Computed values

CuBS2(103)/BaSe3(101) interface by r2SCAN+rVV10 → work of separation 0.671 J/m², shortest distance across 2.30 Å, interface dipole 0.566 eV
Zr3AlN(010)/Li(110) interface by r2SCAN+rVV10 → work of separation 2.16 J/m², shortest distance across 2.58 Å, contact potential 0.886 eV
Co(0001) on SrO-ended SrTiO3(001) (cubic perovskite structure) by r2SCAN+rVV10 (remark: this method failed a lab check: a work of adhesion's change between two substrates) → work of separation 0.980 J/m², work of adhesion (at most twice the metal's surface energy) 0.975 J/m², contact angle 128 degrees
P-3m1 HfS2(0001) on C2/m AlNbO4(110), fit 2 by r2SCAN+rVV10 → work of separation 0.360 J/m², shortest distance across 2.73 Å, interface dipole -0.317 eV
α-W(110)/Sn(100) interface by r2SCAN+rVV10 → work of separation 3.23 J/m², shortest distance across 2.81 Å, contact potential 0.915 eV
tetragonal ZrO2(100)/CdTe(110) interface by r2SCAN+rVV10 → work of separation 0.682 J/m², shortest distance across 2.23 Å, interface dipole -0.989 eV
Im-3m Na(111) on P63/mcm Ti5Si3(10-10), fit 3 by r2SCAN+rVV10 → work of separation 1.21 J/m², shortest distance across 2.92 Å, contact potential -0.960 eV
Pt(111) on SrO-ended SrTiO3(001) (cubic perovskite structure) by r2SCAN+rVV10 (remark: this method failed a lab check: a work of adhesion's change between two substrates) → work of separation 1.04 J/m², work of adhesion (at most twice the metal's surface energy) 1.04 J/m², contact angle 120 degrees
RuAl(100)/PbCl2(001) interface, coincidence cell 4 by r2SCAN+rVV10 (remark: this method failed a lab check: work of separation) → work of separation 1.42 J/m²
ScAl3(110)/cubic CdS(110) interface by r2SCAN+rVV10 (remark: this method failed a lab check: work of separation) → work of separation 1.52 J/m²
Nb(110) on a ZrO2(001) (tetragonal zirconia type) substrate by r2SCAN+rVV10 (remark: this method failed a lab check: a work of adhesion's change between two substrates) → work of separation 2.57 J/m², work of adhesion (at most twice the metal's surface energy) 2.57 J/m², contact angle 87.9 degrees
NdTe(100)/Cu(111) interface, coincidence cell 4 by r2SCAN+rVV10 → work of separation 1.64 J/m², shortest distance across 2.68 Å, contact potential -1.61 eV